Simulation summary

Zn$_\text{Pt}$ in PtSi$_2$ [Fm-3m, no. 225] (1 in every 16 substituted) was studied in DFT-HSE06, where its average DOS within approximately ±0.4 eV of the Fermi level equals 0.284 states/eV per atom.

Within DFT-r2SCAN, GaAg$_8$ [I4/mmm, no. 139] is found to have an average DOS within approximately ±0.4 eV of the Fermi level of 0.262 states/eV per atom.

Within AM05, neutral Pt$_\text{Al}$ in AlPdPt$_6$ [P4/mmm, no. 123] (simulation box of 32 atoms) is found to have an average DOS within approximately ±0.4 eV of the Fermi level of 1.067 states/eV per atom.

Mg$_3$Si$_2$ [P4$_3$2$_1$2, no. 96] was studied in DFT-r2SCAN, where its average DOS within approximately ±0.4 eV of the Fermi level equals 0.274 states/eV per atom.

Within vdW-DF3-opt2, PtNiZr$_4$Ge$_2$Si$_2$ [Cm, no. 8] is found to have an average DOS within approximately ±0.4 eV of the Fermi level of 0.515 states/eV per atom.

Within HSEsol, Ni$_3$Co$_5$Fe$_2$ [P3m1, no. 156] is found to have an average DOS within approximately ±0.4 eV of the Fermi level of 0.393 states/eV per atom, a near-E$_F$ spin polarization of -48.99 % and a largest local magnetic moment (spin contribution) of 3.036 Bohr magnetons.

Within DFT-PBEsol, As$_\text{Ge}$ in Ni$_2$Ge [P6$_3$/mmc, no. 194] (1 in every 12 substituted) is found to have an average DOS within approximately ±0.4 eV of the Fermi level of 0.582 states/eV per atom.

MoUB$_4$ [Cmmm, no. 65] was studied in DFT (LDA), where its average DOS within approximately ±0.4 eV of the Fermi level equals 0.801 states/eV per atom and its largest local magnetic moment (spin contribution) equals 0.000 Bohr magnetons.

Neutral V$_\text{Y}$ in In$_3$YTe$_4$ [R-3m, no. 166] (simulation box of 32 atoms) was studied in DFT-PBEsol, where its average DOS within approximately ±0.4 eV of the Fermi level equals 0.357 states/eV per atom.

TaHf$_3$S$_4$Se$_4$ [Cm, no. 8] was studied in optB88-vdW, where its average DOS within approximately ±0.4 eV of the Fermi level equals 0.274 states/eV per atom.

Within DFT-r2SCAN, Cu$_2$Ag$_7$ [C2/m, no. 12] is found to have an average DOS within approximately ±0.4 eV of the Fermi level of 0.258 states/eV per atom.

BiMg$_6$SbN [F-43m, no. 216] was studied in DFT-r2SCAN, where its average DOS within approximately ±0.4 eV of the Fermi level equals 0.394 states/eV per atom and its E$_{mix}$ (ref. Mg$_6$Bi$_2$N and Mg$_6$Sb$_2$N, both Fm-3m) equals 3.218 meV/atom.